Formula & Space group & Case & Theory & Theoretical HOMO-LUMO gap [eV] \\
\hline
La2MoO6 & P21/c & Cr substituting for Mo, 1 in 4 & PBEsol0 & 3.147 \\
tetragonal titanium disulphide & I4$_{1}$/amd, #141 & substitutional tin impurity at the titanium site (Sn$_{Ti}$), 1 out of 8 & GFN1-xTB (tight binding) & 0.070 \\